Crystal & Symmetry & System & Functional & Result \\
\hline
Sc$_{4}$SiTe$_{3}$ & P2/c & substitutional S on the Te site (site 1 of 3), 1/12 substitution & TM & electronic density of states near the Fermi level (within about 0.4 eV) 0.453 states/eV per atom \\
CsSrCl$_{3}$ & P4/mbm & substitutional Br on the Cl site (2-fold site), 1/18 substitution & hybrid DFT (HSE06) & substitution energy 0.4 eV \\